According to DFT-r2SCAN, Ca2Sc2O5 (P-1) has a formation energy per atom of -3.50 eV atom⁻¹.

According to DFT-r2SCAN, D03 FeCo$_3$ has a formation energy per atom of -0.08 eV atom⁻¹.

According to r2SCAN+rVV10, Pb$_8$O$_7$S (Pm) has a formation energy per atom of -1.14 eV atom⁻¹.

At the DFT-r2SCAN level, Sr$_2$In$_3$N$_2$ (Immm) shows a formation energy per atom of -0.54 eV atom⁻¹.

At the DFT-r2SCAN level, half-Heusler HfIrAs shows a formation energy per atom of -1.02 eV atom⁻¹.

At the DFT-PBEsol level, LuFeC$_2$ (Amm2) shows a formation energy per atom of -0.33 eV atom⁻¹.

At the r2SCAN+U+rVV10 level, Ni2SnRuO6 (Pmn21, orthorhombic) shows a formation energy per atom of -1.41 eV atom⁻¹.

According to DFT-r2SCAN, BaSiBi$_2$ (P2$_1$) has a formation energy per atom of -0.51 eV atom⁻¹.

At the DFT-r2SCAN level, ZrTi$_2$N$_4$ (Pnma) shows a formation energy per atom of -1.69 eV atom⁻¹.

According to DFT-r2SCAN, YMoBO$_6$ (P2$_1$) has a formation energy per atom of -2.78 eV atom⁻¹.

At the DFT-r2SCAN level, Ca$_7$Ni$_{13}$ (Pmna) shows a formation energy per atom of -0.11 eV atom⁻¹.

According to DFT-r2SCAN, TaSi (P$\bar{6}$m2) has a formation energy per atom of -0.25 eV atom⁻¹.

At the DFT-PBEsol level, Y$_7$Co$_5$Ni$_{12}$ (P$\bar{3}$m1) shows a formation energy per atom of -0.33 eV atom⁻¹.

According to DFT-r2SCAN, ScWP (Pnma) has a formation energy per atom of -0.89 eV atom⁻¹.

At the r2SCAN+rVV10 level, TaCo$_3$CuAs$_4$ (P2$_1$/m) shows a formation energy per atom of -0.25 eV atom⁻¹.

At the r2SCAN+U level, Sr$_2$MoO$_4$ (P2$_1$/c) shows a formation energy per atom of -2.71 eV atom⁻¹.

At the DFT-r2SCAN level, FeCo$_2$Al$_4$ (R$\bar{3}$m) shows a formation energy per atom of -0.33 eV atom⁻¹.

According to r2SCANh, Mg6SbAs3 (Ia-3) has a formation energy per atom of -0.73 eV atom⁻¹.

According to r2SCAN+rVV10, SnOS (Pnma) has a formation energy per atom of -1.07 eV atom⁻¹.

At the DFT-r2SCAN level, Ti5V2MnC8 (I4/mmm, tetragonal) shows a formation energy per atom of -0.70 eV atom⁻¹.

According to DFT-r2SCAN, Sr$_2$MgMn$_2$As$_2$O$_2$ (I4/mmm) has a formation energy per atom of -1.85 eV atom⁻¹.

At the DFT-r2SCAN level, lithium iron nitride (Pmma) shows a formation energy per atom of -0.54 eV atom⁻¹.

At the DFT-r2SCAN level, Cu$_2$Al$_2$O$_5$ (P2/c) shows a formation energy per atom of -2.13 eV atom⁻¹.

According to DFT-r2SCAN, HfMo$_2$Mn (P3m1) has a formation energy per atom of -0.03 eV atom⁻¹.

According to r2SCAN+rVV10, strontium digermanide (P6$_3$/mmc) has a formation energy per atom of -0.50 eV atom⁻¹.

At the r2SCAN+rVV10 level, HfTiSbSe$_6$ (C2/m) shows a formation energy per atom of -1.00 eV atom⁻¹.

At the DFT-r2SCAN level, LaCr3Sn (Pmma) shows a formation energy per atom of -0.28 eV atom⁻¹.

According to DFT-r2SCAN, MnTi$_2$N$_2$ (P4/nmm) has a formation energy per atom of -1.51 eV atom⁻¹.

At the DFT-r2SCAN level, ordered Sn$_{0.25}$Si$_{0.75}$ (P6$_3$/mmc) shows a formation energy per atom of 0.15 eV atom⁻¹.

At the r2SCANh level, Y$_2$PtZrO$_6$ (C2/m) shows a formation energy per atom of -3.17 eV atom⁻¹.

According to DFT-r2SCAN, Ti$_2$CrSn$_4$ (P$\bar{1}$) has a formation energy per atom of -0.15 eV atom⁻¹.

According to DFT-HSE06, Na$_{15}$Zr$_8$ClO$_{24}$ (Cm) has a formation energy per atom of -2.57 eV atom⁻¹.